{"compound": "AlNaNpO5", "space_group": "C2/c", "method": "r2SCAN meta-GGA", "magnitude of the spin contribution to the neptunium magnetic moment in the presence of SOC [μ_B]": 0.94}
{"compound": "strontium iron molybdenum oxide (Sr2FeMoO6)", "space_group": "P2_1/c", "method": "r²SCAN+U", "electron density-of-states effective mass [mₑ]": 1.5, "Nc at room temperature [cm⁻³]": 4.8e+19, "energy of the next same-spin conduction band above the lowest conduction band [eV]": 0.00, "energy distance to the bottom of the conduction band of opposite spin [eV]": 1.39, "mh* [mₑ]": 2.1, "density of states effective mass of holes [mₑ]": 1.8}
{"compound": "BaMg5Pd2", "space_group": "Immm", "method": "r2SCAN meta-GGA", "interband contribution to ε2 at 3 eV": 4.6, "interband contribution to ε2 at 5 eV": 2.1}
{"compound": "YVSe4", "space_group": "P-1", "method": "r²SCAN+rVV10", "avg. Bader charge (Y) [e]": 1.94, "avg. Bader charge (V) [e]": 1.42, "avg. Bader charge (Se) [e]": -0.84}
{"compound": "Au5La5Pd2", "space_group": "C2/m", "method": "r2SCAN meta-GGA", "hyperbolic bandwidth [eV]": 0.00, "⟨ε2^inter⟩ (800–2500 nm)": 38}
{"compound": "Na4PbO4", "space_group": "P-1", "method": "r2SCAN meta-GGA", "B/G": 2.19, "vl [km/s]": 4.29, "transverse sound velocity [km/s]": 2.28, "mean sound speed [km/s]": 2.55, "Debye temperature (ΘD) [K]": 305, "lower limit of lattice thermal conductivity [W m⁻¹ K⁻¹]": 0.79}
{"compound": "RbVOCl4", "space_group": "C2", "method": "HSE06 hybrid DFT", "calculated lowest direct bandgap [eV]": 2.54, "calculated band gap with SOC [eV]": 2.54}
{"compound": "Au4Ho", "space_group": "I4/m", "method": "r2SCAN meta-GGA", "avg. Bader charge (Ho) [e]": 1.76, "avg. Bader charge (Au) [e]": -0.44}